Computed values

At the r2SCAN level, the P_Se defect in ordered YTe0.5Se0.5 (space group #194) (site fraction 1/8) shows a density of states within about 0.4 eV of the Fermi energy of 0.339 states/eV per atom. According to PBEsol, Co2ZrSi2 (space group #139) has a density of states within about 0.4 eV of the Fermi energy of 0.571 states/eV per atom, a modulus of rigidity (Hill average) of 119.7 GPa, a polycrystalline Young's modulus (Hill) of 299.6 GPa, an elastic constant C11 of 333.4 GPa, an elastic constant C12 of 131.8 GPa and an elastic constant C13 of 130.9 GPa. At the r²SCAN+D3(BJ) level, the W_Mo defect in V3Mo (space group #225) (site fraction 1/8) shows a density of states within about 0.4 eV of the Fermi energy of 1.325 states/eV per atom. At the vdW-DF3-opt2 level, the Ca_Pt defect in PtTe (space group #166) (12.5% Ca doping) shows a density of states within about 0.4 eV of the Fermi energy of 0.523 states/eV per atom.